DFT results

compound, symmetry, method, lowest optical-branch frequency at the BZ center (negative for an imaginary mode) [1/cm]
Ta4V3, P6/mmm, PET-MAD-S 1.6 (machine-learned potential), 106.6